First-principles data

According to r2SCAN + T-matrix and Boltzmann transport, a substitutional chlorine impurity in silicon (Si) (charge state +2, 1 unpaired electron, free-carrier scattering neglected, defect concentration 1 × 10²⁰ cm⁻³) (remark: this method missed its lab check on dopants that give free carriers; leaves out scattering by the defect's spin or reorientation; rough, as an atom is too loosely held to be harmonic; its structure depends on the supercell's size) has a defect contribution to the mean phonon scattering rate at 1 THz of 14 ns⁻¹, a defect contribution to the mean phonon scattering rate at 1.5 THz of 170 ns⁻¹, a defect contribution to the mean phonon scattering rate at 2 THz of 20 ns⁻¹, a defect contribution to the mean phonon scattering rate at 3 THz of 130 ns⁻¹, a defect contribution to the mean phonon scattering rate at 4 THz of 180 ns⁻¹ and a defect contribution to the mean phonon scattering rate at 6 THz of 110 ns⁻¹.
According to HSE06-D3(BJ)//r2SCAN+rVV10, the reaction Cu* + Cl* + CH3CN(g) → Cu vacancy + CuCl(CH3CN)(g) at a top Cu atom (originally bonded to 3 Cl) on CuCl(110) (1.60 nm² cell) (remark: not checked against measurements; the whole slab distorted, so it may not be the real surface) has an overall reaction energy per atom removed of 1.12 eV.
At the RPBE ΔSCF on r2SCAN+rVV10 geometries level, an F atom (in F4Mo; bonded to Mo) of reacted MoF6 (split into F4Mo (on Al) and 2 × F (on Al)) on adsorbate-free Al(111) (adsorbate coverage of 0.91 per nm²) (remark: not checked against measurements; other products may be lower) shows a F 1s BE shift (after adding the work function of the surface without adsorbates, reference: F attached to Mo in MoF₆ vapor) of -5.18 eV.
According to LAK on r2SCAN geometries, GaAs (F-43m) at 6.25% Hf occupancy of the Ga site (1.4×10²¹ Hf atoms per cm³) (periodic dopants in charge state q = 0, undoped lattice parameters from r2SCAN, w/o SOC) (remark: not checked against measurements) has a CBM weight on Hf of 0.4 % and a CBM spin splitting (minority − majority) of 0.018 eV.
At the HISS level, a Si dangling bond (backed by three N) with added F near the interface of Si3N4 on the polar faces of GaN (1.0 Å into the amorphous Si3N4 from interface 2, the N face, (000-1), of GaN against Si3N4) (remark: one site in one model; shallow levels aren't counted; a lower structure may be missing; the carrier is trapped on other atoms nearby) shows a charge state with minimum formation energy at the GaN VBM of 2 e and a stable charge state at the CBM of GaN of 0.00 e.
At the r2SCAN with semicore states level, a Zn atom (bonded to 4 O at 1.91 to 2.03 Å) in amorphous In-Zn oxide (In:Zn = 2:1) (defect-free, quenched sample 6) (remark: such values missed their lab check; a learned potential made the glass; the sign means little, as η is near 1) shows a nuclear quadrupole coupling constant C_Q of ⁶⁷Zn of -18.0 MHz.
At the harmonic transition-state theory on optB88-vdW//rev-vdW-DF2 level, the decomposition of surface-bound MoHF₅ to surface-bound MoF₅ and hydrogen adatom on Mo(110) (remark: the same calculation in rev-vdW-DF2 missed its lab check on barriers; the saddle is mainly another motion than the bond's breaking) shows a log10(k_rev/s⁻¹) at 300 °C, per site at unit coverages of 0.8.
According to dielectric-dependent range-separated hybrid r2SCAN, substitutional Ru on the Mo site with an adjacent H adatom in freestanding single-layer 2H-MoS₂ (remark: such values missed their lab check) has a (0/+) donor level above the valence band of 1.36 eV, a (0/+) donor level below the conduction band of 1.39 eV, a vacuum-referenced (+1/0) charge transition level of -5.30 eV, a (-/0) acceptor level above the valence band of 2.23 eV, a (-/0) acceptor level below the conduction band of 0.52 eV and a vacuum-referenced (0/-1) charge transition level of -4.43 eV.